{"formula": "SrTiF6", "sg": "R-3m", "xc": "r²SCAN", "CBM effective mass [m_0]": 11.00}